Simulation summary

Rh2Si (Pnma, orthorhombic), atomic site-swapping disorder, long-range order parameter 0.74, where 1 is ordered and 0 random, atoms at rest, averaged over directions by PBEsol + Kubo-Greenwood (remark: not checked against measurements; the perfect host distorts too) => residual resistivity 145 μΩ cm
Al3Sc (Pm-3m, cubic), carbon atoms inserted at random interstitial positions, 2.9 per 100 lattice sites, atoms at rest, averaged over directions by PBEsol + Kubo-Greenwood (remark: not checked against measurements) => residual resistivity 30.7 μΩ cm, residual resistivity per defect concentration 11 μΩ cm per % of sites
NiSi (Pnma), randomly placed interstitial C atoms, 12.0 per 100 lattice sites, begun on the site that a DFT search chose, atoms at rest, averaged over directions by r²SCAN + Kubo-Greenwood on PBEsol geometries (remark: not checked against measurements; the interstitials may not be on their most stable site; another site could change it twofold or more; a cell changed shape, which a film might not allow; not fully relaxed) => residual resistivity 199 μΩ cm, residual resistivity per defect concentration 17 μΩ cm per % of sites
TaN (P-6m2, hexagonal), randomly distributed N vacancies, 5.9 per 100 lattice sites, or 12% of the N sites, atoms at rest, averaged over directions by LDA + Kubo-Greenwood on PBEsol geometries (remark: not checked against measurements; over 15% unsure, as the sampled cells differ; unreliable and perhaps mostly an artifact, as the method gives even the perfect crystal a sizable resistivity; the host has few or slow carriers, so it may be off severalfold) => residual resistivity 653 μΩ cm, residual resistivity per defect concentration 110 μΩ cm per % of sites
Mo5Si3 (I4/mcm), randomly placed Mo atoms on Si sites, 6.2 per 100 lattice sites, or 17% of the Si sites, atoms at rest, averaged over directions by r²SCAN + Kubo-Greenwood on PBEsol geometries (remark: not checked against measurements; may be somewhat high, as the method gives the perfect crystal a resistivity too) => residual resistivity 123 μΩ cm, residual resistivity per defect concentration 20 μΩ cm per % of sites
Os2Al3 (I4/mmm, tetragonal), randomly distributed Al vacancies, 6.0 per 100 lattice sites, or 10% of the Al sites, atoms at rest, averaged over directions by r²SCAN + Kubo-Greenwood on PBEsol geometries (remark: not checked against measurements; spin-orbit coupling, which is left out, would probably raise it) => residual resistivity 119 μΩ cm, residual resistivity per defect concentration 20 μΩ cm per % of sites
RuSi (Pm-3m), randomly placed interstitial O atoms, 2.8 per 100 lattice sites, atoms at rest, averaged over directions by r²SCAN + Kubo-Greenwood on PBEsol geometries (remark: not checked against measurements) => residual resistivity 60.5 μΩ cm, residual resistivity per defect concentration 21 μΩ cm per % of sites
Mo30Si45N25 in the amorphous state, melt-quenched, atoms at rest by r²SCAN + Kubo-Greenwood on PBEsol geometries (remark: this method missed its lab check on glasses; the true value may be far higher, owing to localization; such Si-rich glasses come out far too low; a learned potential made the glass) => residual resistivity 477 μΩ cm
NiSi2 (Fm-3m, cubic), randomly distributed Si vacancies, 5.8 per 100 lattice sites, or 9% of the Si sites, atoms at rest, averaged over directions by r²SCAN + Kubo-Greenwood on PBEsol geometries (remark: not checked against measurements) => residual resistivity 80.2 μΩ cm, residual resistivity per defect concentration 14 μΩ cm per % of sites
Al8Mo3 in the amorphous state, melt-quenched, atoms at rest by r²SCAN + Kubo-Greenwood on PBEsol geometries (remark: this method missed its lab check on glasses; a learned potential made the glass) => residual resistivity 292 μΩ cm
Ni2Al3 (P-3m1), randomly placed Ni vacancies, 3.0 per 100 lattice sites, or 8% of the Ni sites, atoms at rest, averaged over directions by LDA + Kubo-Greenwood on PBEsol geometries (remark: not checked against measurements) => residual resistivity 19.5 μΩ cm, residual resistivity per defect concentration 6.5 μΩ cm per % of sites
Al2Ca in the amorphous state, melt-quenched, atoms at rest by LDA + Kubo-Greenwood on PBEsol geometries (remark: the same calculation in r2SCAN missed its lab check on glasses; a learned potential made the glass) => residual resistivity 164 μΩ cm
Mo3Al (Pm-3n, cubic), randomly distributed Al vacancies, 3.1 per 100 lattice sites, or 12% of the Al sites, atoms at rest, averaged over directions by PBEsol + Kubo-Greenwood (remark: not checked against measurements; the extrapolation to zero broadening is over 20% unsure; may be somewhat high, as the method gives the perfect crystal a resistivity too) => residual resistivity 23.0 μΩ cm, residual resistivity per defect concentration 7.4 μΩ cm per % of sites
RuAl (Pm-3m, cubic), atomic site-swapping disorder, long-range order parameter 0.00, where 1 is ordered and 0 random, atoms at rest, averaged over directions by r²SCAN + Kubo-Greenwood on PBEsol geometries (remark: not checked against measurements; run without spin, though such a defect may be magnetic; a cell changed shape, which a film might not allow) => residual resistivity 192 μΩ cm
ZrAl (Cmcm, orthorhombic), random distribution of Al on the Zr sublattice, 6.2 per 100 lattice sites, or 12% of the Zr sites, atoms at rest, averaged over directions by LDA + Kubo-Greenwood on PBEsol geometries (remark: not checked against measurements) => residual resistivity 140 μΩ cm, residual resistivity per defect concentration 22 μΩ cm per % of sites
MoSi2 in the amorphous state, melt-quenched, atoms at rest by PBEsol + Kubo-Greenwood (remark: the same calculation in r2SCAN missed its lab check on glasses; the true value may be far higher, owing to localization; such Si-rich glasses come out far too low; a learned potential made the glass) => residual resistivity 388 μΩ cm